{"formula": "Bi₃H₄MnNS₆", "sg": "R3, No. 146", "xc": "DFT (PBEsol)", "Hill-averaged shear modulus G_H [GPa]": 15.97, "Young's modulus E in the Hill approximation [GPa]": 40.27, "C11 [GPa]": 44.66, "C12 [GPa]": 21.78, "C13 [GPa]": 16.21, "C33 [GPa]": 54.97}
{"formula": "In6N2P3Sb", "sg": "Pm", "xc": "PET-OMat-S (machine-learned potential)", "Hill-averaged shear modulus G_H [GPa]": 29.31, "Young's modulus E in the Hill approximation [GPa]": 76.17, "Voigt-Reuss-Hill Poisson ratio ν_VRH": 0.299, "H_V (empirical estimate) [GPa]": 4.426, "polycrystalline P-wave velocity [km s⁻¹]": 4.349, "polycrystalline shear wave velocity [km s⁻¹]": 2.327}